DFT results

## asymmetric 24.2° tilt grain boundary about [0001], (8 -9 1 0)/(2 -1 -1 0) in hcp Ru
DFT-r2SCAN results
maximum interstitial hole radius, hole centre to nearest atom centre: 2.18 angstrom

## low-density amorphous InGaZnO₄ (5.24 g/cm³), Ga atom (bonded to 4 O; 3.42 Å from the defect) at an O vacancy holding two H (charge +2; as one H on metal and a hydroxyl; the missing O was bonded to 2 Ga and 2 Zn; nearest metals Ga at 1.8 Å, Ga at 1.9 Å, Zn at 2.6 Å, Zn at 3.4 Å and Zn at 3.6 Å)
DFT-r2SCAN results
remark: such values missed their lab check; a learned potential made the glass; includes a lasting rearrangement of the glass
⁷¹Ga quadrupolar coupling constant C_Q: -11.3 MHz
electric field gradient asymmetry parameter: 0.54

## reaction Nb(N(CH3)2)5* → Nb(CH3NCH2)(N(CH3)2)4* + H* on Si-terminated NbSi2(10-12)
RPBE//rev-vdW-DF2 results
remark: this method puts whole depositions too far uphill
ΔE of reaction with adsorbates at infinite separation: 0.17 eV

## bond scission in MoO(OH)Br₂* yielding MoO₂Br₂* + H* on hexagonal MoSi₂(10-11) terminated by Si atoms
optB88-vdW//rev-vdW-DF2 results
remark: the same calculation in rev-vdW-DF2 missed its lab check
barrier height from the adsorbed reactant to the transition state: 0.75 eV

## Si, Be at a substitutional site, charge -1, spin 1/2, about C3v symmetry, nucleus: Si with 4 Si at 2.36 Å, 7.6 Å from the atom with the most spin, mean of 3 alike
PBEsol on HSE06 geometries results
remark: probably depends on the cell's size
spin density integrated over the atom's Voronoi cell: 0.009 electrons

## gas-phase reaction Cd(OMe)2 → CdH(OMe) + HCHO
transition-state theory on r2SCAN-D4//PBE0-D3(BJ) results
remark: not checked against measurements
log10 k_uni (s⁻¹) in the high-pressure limit at 200 °C: -2.5
log10 k_uni (s⁻¹) in the high-pressure limit at 300 °C: 0.2
log10 k_uni (s⁻¹) in the high-pressure limit at 400 °C: 2.1

## oxygen vacancy in amorphous In–Ga–Zn–O (In:Ga:Zn = 1:1:2), sample-averaged value
r2SCAN + transition-state theory results
remark: a learned potential made the glass; not checked against measurements
Arrhenius Ea of defect diffusivity D, charge +2, 100–400 °C: 1.20 eV

## gaseous ZnEt2(thf), name: diethyl(tetrahydrofuran)zinc
B2GP-PLYP-D3(BJ)//ωB97X-D3(BJ) results
remark: not checked against measurements; the ion is at best metastable
anion VDE (anion is a weakly bound complex of fragments): 0.27 eV